First-principles data

Within HSE06+D3, Cu3TaTe3S (R3m) is found to have a net magnetic moment of 0.00 μB/atom.

C2Cl4F2 (Pnma) was studied in r2SCAN+D4, where its net magnetic moment equals 0.00 μB/atom.

La3NiSi3 (Imm2, No. 44) was studied in DFT (r2SCAN) (remark: the magnetic order is undecided), where its net magnetic moment equals 0.08 μB/atom.

Within hybrid DFT (HSE06), LiRhSnO4 (Imma) is found to have a net magnetic moment of 0.00 μB/atom.